DFT results

Compound, Case, Method, Remark, EA [eV]
PbO, "ultrathin sheet, +0.5% uniaxial strain along a shortest lattice vector", DFT-PBE, -, 2.0
SnS2, ultrathin sheet, MS2, -, 5.0
InGaS2, ultrathin sheet, HSE06@PBE, doubtful, 4.1
Zr2SnPtSe8, ultrathin sheet, LAK, -, 5.0
Sb3GaSe4Te2, ultrathin sheet, DFT-PBEsol, doubtful, 4.7
GeSSe, "ultrathin sheet, on the lattice of SnSSe", BLYP, doubtful, 5.6
GeS, "ultrathin sheet, -2.4% biaxial strain in its plane", DFT-PBE, -, 3.4
SnO, "ultrathin sheet, +0.5% biaxial strain in its plane", DFT-HSE06, -, 2.7